First-principles data

Task: estimate the DFT-LDA result for a (0001)-oriented In2Hf6N surface [P-3m1] (t_film = 10.2 Å) (remark: doubtful: it includes the strain energy of another functional's geometry).
Answer: specific surface energy 1.99 J m-2

Task: estimate the N12 result for the (010) surface of PdZn5 [Cmmm] (17.3 Å film) (remark: doubtful: it includes the strain energy of another functional's geometry).
Answer: specific surface energy 1.23 J m-2

Q: What does HSE06 hybrid DFT give for a (001)-oriented MoW8Nb2 surface [C2/m] (t_film = 13.7 Å) (remark: doubtful: it includes the strain energy of another functional's geometry)?
A: The specific surface energy is 3.96 J m-2.

Task: estimate the PET-OMAD-S (machine-learned potential) result for the (10-11) surface of AlP3 [R-3m] (10.2 Å film).
Answer: specific surface energy 0.59 J m-2

Task: estimate the optB86b-vdW result for a (110)-oriented ZnCo2Ge surface [P4/mmm] (t_film = 10.0 Å) (remark: doubtful: it includes the strain energy of another functional's geometry).
Answer: specific surface energy 1.50 J m-2

Task: estimate the GGA-PBEsol result for a (001)-oriented PtYbGe surface [Pnma] (t_film = 14.9 Å).
Answer: specific surface energy 1.49 J m-2

Task: estimate the HSE06 hybrid DFT result for a (010)-oriented NiPt2Fe3 surface [C2/m] (t_film = 7.9 Å) (remark: doubtful: it includes the strain energy of another functional's geometry).
Answer: specific surface energy 1.97 J m-2

Q: What does HISS give for the (110) surface of V2RhPt3 [Pmm2] (8.7 Å film) (remark: doubtful: it includes the strain energy of another functional's geometry)?
A: The specific surface energy is 2.39 J m-2.

Task: estimate the r2SCAN+rVV10 result for a (101)-oriented Pd2Ge surface [I4/mmm] (t_film = 13.3 Å).
Answer: specific surface energy 1.21 J m-2

Task: estimate the MS0 result for a (001)-oriented ZrCu4S4 surface [I-42m] (t_film = 21.4 Å) (remark: doubtful: it includes the strain energy of another functional's geometry).
Answer: specific surface energy 0.16 J m-2

Q: What does MACE-MPA-0 (machine-learned potential) give for the (110) surface of PdAu2Sn4 [C2/m] (7.8 Å film)?
A: The specific surface energy is 0.53 J m-2.

Q: What does r2SCAN meta-GGA give for the (11-20) surface of potassium hexafluoroosmate(V) [R-3] (t_film = 7.5 Å)?
A: The specific surface energy is 0.12 J m-2.